First-principles data

Pd on the Ni site (Pd(Ni)) in HfNi₄Au in F4̄3m (1-in-16 replacement) was studied in PBEsol, where its ΔE_sub equals 0.14 eV.

Within HSE06, a neutral vacant K site (Va(K)) (site 2 of 2) in K₂CdPbO₄ in P2/m (vs. pure elements, 32 atoms/cell) (remark: doubtful: it includes the strain energy of another functional's geometry) is found to have an energy of formation of 3.66 eV.

Hf2SiGe in P4/mmm was studied in r2SCAN, where its mean density of states in a window of roughly ±0.4 eV centred on EF equals 0.235 states/eV per atom, its polycrystalline shear modulus in the Voigt-Reuss-Hill approximation equals 51.84 GPa, its Young's modulus (Voigt–Reuss–Hill average) equals 136.6 GPa, its mixing energy relative to HfSi and HfGe in the Fm3̄m structure equals 1.662 meV atom⁻¹, its ν_VRH equals 0.317 and its polycrystalline P-wave velocity equals 4.446 km s⁻¹.

Mn3FeZn2Al2 in Fmmm was studied in r²SCAN-L, where its mean density of states in a window of roughly ±0.4 eV centred on EF equals 0.549 states/eV per atom, its degree of spin polarisation around EF equals -33.85 % and its max. atomic spin moment ms equals 2.985 Bohr magnetons.

The (001) surface of FePt2 in I4/mmm (22.6 Å film) was studied in MEAM (force field), where its surface energy σ equals 2.23 J m⁻².

Sn on the Ga site (Sn(Ga)) in chalcopyrite AgGaSe₂ in I4̄2d (1-in-8 replacement) was studied in LDA, where its computed gap between the highest occupied and lowest unoccupied levels equals 0.000 eV.

Within PBEsol, Cs₂N₃Br in P4/mbm is found to have a polycrystalline shear modulus in the Voigt-Reuss-Hill approximation of 8.74 GPa, a Young's modulus (Voigt–Reuss–Hill average) of 22.23 GPa, an elastic constant C11 of 28.02 GPa, an elastic constant C12 of 12.12 GPa and an elastic constant C13 of 9.46 GPa.

Within mTASK, Ba₃RaTe₄ in Pm3̄m is found to have a harmonic average of the effective mass of holes over crystal directions of 0.526 m_0.

Within vdW-DF2, Al16P10SiAs5 in P1 (close pair) is found to have a computed widest band gap in the vicinity of the Fermi level of 0.962 eV and a computed gap between the highest occupied and lowest unoccupied levels of 0.774 eV.

Within PBEsol, K on the Ba site (K(Ba)) in BaZrSiO₅ in C2/c (1-in-4 replacement) is found to have a total magnetic moment per cell of 1 Bohr magnetons and a max. atomic spin moment ms of 0.139 Bohr magnetons.

Within MACE-MPA-0 (machine-learned potential), NiBiO₄ in I4₁md is found to have a min. optical phonon freq. at Γ (imag. as negative) of 86.57 cm^-1.

A sheet of Hf2Sn2PtSe10 in Cm (1 layer) was studied in r²SCAN+rVV10, where its E_vac − E_VBM equals 6.01 eV.

Within rMS-RPBEl, La₂SnGe₂ in P4/mbm is found to have a mean density of states in a window of roughly ±0.4 eV centred on EF of 0.446 states/eV per atom.

Within HSE06, Hf₄PtPd in P4/mmm is found to have a mean density of states in a window of roughly ±0.4 eV centred on EF of 0.499 states/eV per atom, a polycrystalline shear modulus in the Voigt-Reuss-Hill approximation of 57.75 GPa, a Young's modulus (Voigt–Reuss–Hill average) of 153.2 GPa, an elastic constant C11 of 249.8 GPa, an elastic constant C12 of 91.57 GPa and an elastic constant C13 of 126.2 GPa.

A freestanding sheet of W₂S₃Te in C2/m (2 ML) was studied in HSE06+D3(BJ), where its computed Eg (direct) equals 2.010 eV and its harmonic average of the effective mass of holes over crystal directions equals 0.679 m_0.

Within HSE06, Al₄P₂BiAs in I4̄ is found to have a cell volume per atom of 23.4 Å3/atom.